Calculated properties

compound; space group; functional; result
C24H34O6; #5; r²SCAN+rVV10; "mean atoms-in-molecules (AIM) charge on C 0.24 e; mean atoms-in-molecules (AIM) charge on H 0.03 e; mean atoms-in-molecules (AIM) charge on O -1.15 e"
C14H14Cl2N4O4; #14; r²SCAN+rVV10; "mean atoms-in-molecules (AIM) charge on C 0.49 e; mean atoms-in-molecules (AIM) charge on H 0.28 e; mean atoms-in-molecules (AIM) charge on O -1.24 e; mean atoms-in-molecules (AIM) charge on N -1.33 e; mean atoms-in-molecules (AIM) charge on Cl -0.26 e"
LaMgAuGe2; #119; DFT (r2SCAN); "mean atoms-in-molecules (AIM) charge on La 1.51 e; mean atoms-in-molecules (AIM) charge on Mg 1.58 e; mean atoms-in-molecules (AIM) charge on Au -1.13 e; mean atoms-in-molecules (AIM) charge on Ge -0.98 e"
Ta4CrSi3; #140; DFT (r2SCAN); "mean atoms-in-molecules (AIM) charge on Ta 0.80 e; mean atoms-in-molecules (AIM) charge on Cr 0.47 e; mean atoms-in-molecules (AIM) charge on Si -1.23 e"
Sr2AuZn4Ga3; #115; DFT (r2SCAN); "mean atoms-in-molecules (AIM) charge on Sr 1.39 e; mean atoms-in-molecules (AIM) charge on Au -0.95 e; mean atoms-in-molecules (AIM) charge on Zn -0.15 e; mean atoms-in-molecules (AIM) charge on Ga -0.42 e"
Ti4ZnSn; #59; DFT (r2SCAN); "mean atoms-in-molecules (AIM) charge on Ti 0.67 e; mean atoms-in-molecules (AIM) charge on Zn -1.23 e; mean atoms-in-molecules (AIM) charge on Sn -1.45 e"
Cs4PtH6; #229; r²SCAN+rVV10; "mean atoms-in-molecules (AIM) charge on Cs 0.57 e; mean atoms-in-molecules (AIM) charge on Pt 0.07 e; mean atoms-in-molecules (AIM) charge on H -0.34 e"
V3W(PO4)6; P1; r²SCAN+U; "mean atoms-in-molecules (AIM) charge on V 2.38 e; mean atoms-in-molecules (AIM) charge on W 3.35 e; mean atoms-in-molecules (AIM) charge on P 3.91 e; mean atoms-in-molecules (AIM) charge on O -1.41 e"